Simulation summary

Formula & Case & Functional & Remark & Result \\
\hline
amorphous-phase Ga$_{2}$O$_{3}$ & Ga atom (bonded to 4 O; 3.30 Å from the defect) at an O vacancy (charge 0; the missing O was bonded to 3 Ga; nearest metals Ga at 1.5 Å, Ga at 1.6 Å, Ga at 2.5 Å, Ga at 3.3 Å and Ga at 3.3 Å) & DFT-r2SCAN & not checked against measurements; a learned potential made the glass; with the core hole its sign may differ & initial-state Ga 1s binding-energy shift (relative to its element's mean in the defect-free film) 0.13 eV; initial-state Ga 1s binding-energy shift (relative to the same atom without the defect) 0.17 eV \\
the reaction WBr3* → WBr2* + Br* on Si-terminated tetragonal WSi2(112) & - & RPBE//rev-vdW-DF2 & this method puts whole depositions too far uphill & reaction energy (each species adsorbed separately) -0.44 eV \\
surface step CH$_{2}$CCH* + O* → CH$_{2}$CC* + OH* on the (111) face of copper & - & rev-vdW-DF2 & - & C-H distance in the transition state (breaking bond) 1.31 Å; H-O distance in the transition state (forming bond) 1.34 Å; magnitude of the transition state's imaginary frequency (rigid slab) 1407 cm-1; net Bader charge on the adsorbate in the transition state -1.29 e; zero-point correction to the forward barrier -0.12 eV \\
clean NiSi(010) slab (Miller indices referred to the Pnma cell with b shortest) & surface Ni atom (bonded to 4 Si, and to P of the adsorbate; 0.2 Å above the adsorbate-free surface's top heavy atom) beside intact adsorbed PH3, surface coverage 0.89 nm⁻² & r2SCAN ΔSCF on r2SCAN+rVV10 geometries & its lab check passed, but had no case like this; the thin slab distorts; the surface is metastable, as it has a lower form; its calibration, in a metal, may not carry over; at best metastable, as a reacted form is lower & core-level Ni 2p3/2 binding energy (from the Fermi level, calibrated to one measured line) 853.35 eV \\
a-SiO$_{2}$ slab with 4.1 surface OH per nm² & MoCl5 adsorbed on a full inhibitor layer of pinacolborane (bound by HBpin + H* → BC6H12O2* + H2; 2.8 per nm²), simulation cell cross-section 1.45 nm² & r2SCAN+rVV10 & one patch of a glass that a learned potential made; the reference layer relaxed to a lower form; the slab has a lower form & shortest distance from the molecule's Cl to an inhibitor's O 3.04 Å; height of the precursor's Mo above the undisturbed layer's top heavy atom 0.7 Å; net Bader charge of the adsorbed molecule -0.02 e \\
reduced-density amorphous InGaZnO$_{4}$ (ρ = 5.24 g cm⁻³) & H atom (of a hydroxyl; nearest O at 0.988 and 1.91 Å; its O has Zn at 2.01 Å (which has 4 O), Zn at 2.10 Å (4 O), Zn at 2.19 Å (4 O)) at interstitial H (charge -1; as a hydroxyl; nearest metals Zn at 2.4 Å, Zn at 2.5 Å, Zn at 2.6 Å, In at 3.1 Å and Ga at 3.3 Å) & HSE06 on r2SCAN geometries & such values missed their lab check, which had only other elements; a learned potential made the glass; metals trap two of the electrons, and in HSE06 such forms are almost never as stable as charge +1; includes a lasting rearrangement of the glass & quadrupole coupling C_Q of ²H 0.230 MHz; field-gradient asymmetry η 0.06 \\
w-BeO with a 180° domain wall on (21$\bar{3}$0) & IDB*, kink density 1 per 2.5 cells, wall displacement via kink migration, ε$_{xx}$ = ε$_{yy}$ = -2% with z along the polar axis & r2SCAN+rVV10 & - & mean bond length of Be (inside a domain) 1.624 Å; mean bond length of Be (at the wall) 1.617 Å; mean bond length of Be (at the moving wall's transition state) 1.614 Å \\
gaseous Zr(NEt2)2 & name: bis(diethylamido)zirconium & ωB97M-V//ωB97X-D3(BJ) & not checked against measurements & anion vertical detachment energy 0.48 eV \\